Computed values

AcZn2PN4 (I-42m), He_i^0, 32-atom cell, from the pure elements; LAK (remark: doubtful: it includes the strain energy of another functional's geometry); defect formation energy 2.05 eV
YAg9Bi2 (P-1), Ag_Bi^0, 36-atom cell, from the pure elements; vdW-DF2 (remark: doubtful: it includes the strain energy of another functional's geometry); defect formation energy -0.55 eV
Al2BP2As (P3m1), v_As^0, 54-atom cell, from the pure elements; HSE (remark: doubtful: it includes the strain energy of another functional's geometry); defect formation energy 4.33 eV
wurtzite CdTe (P6_3mc), H_i^0, 36-atom cell, Te-rich; GGA-PBEsol (remark: doubtful); defect formation energy 1.67 eV
Y3Pt8Cu (P1), neutral O interstitial, 36-atom cell, from the pure elements; r²SCAN; defect formation energy -2.88 eV
Mn3AlB4 (Pmmm), neutral B vacancy (3-fold site), 32-atom cell, from the pure elements; HSE (remark: doubtful: it includes the strain energy of another functional's geometry); defect formation energy 0.30 eV
ordered Sn0.2Ge0.6Si0.2 (Imm2), v_Si^0 (site 1 of 2), 30-atom cell, from the pure elements; HSE (remark: doubtful: it includes the strain energy of another functional's geometry); defect formation energy 3.33 eV
CaMg4Ag2 (P4_2/mnm), N_i^0, 28-atom cell, from the pure elements; optPBE-vdW (remark: doubtful: it includes the strain energy of another functional's geometry); defect formation energy -0.54 eV